First-principles data

When Mg4PtAu2 in R-3m is calculated with r2SCAN meta-GGA, the colour CIELAB (L*) is 85, the colour CIELAB (a*) is 0.00, the colour CIELAB (b*) is -1 and the colour CIELAB (C*) is 1.
We ran GW (G₀W₀@r2SCAN) on CaZn2As2 in P-3m1 and found that its computed least direct gap is 1.46 eV, its quasiparticle weight at valence top is 0.78, its quasiparticle weight at conduction bottom is 0.79, its computed band gap with spin-orbit coupling is 1.36 eV and its computed least direct gap with spin-orbit coupling is 1.36 eV.
We ran r2SCAN+rVV10 shifted to the HSE06 gap on CaCeBr6 in C2/m and found that its computed onset above band gap is 0.20 eV, its onset of direct absorption at 10 per μm is 2.65 eV, its direct absorption at 589 nm is 0.00 per μm and its efficiency of an ideal solar cell 0.5 μm thick by direct absorption is 11.3 %.
We ran r2SCAN meta-GGA on Y5AgS8 (yttrium silver sulfide) in #82 and found that its energy of formation is -2.12 eV per atom.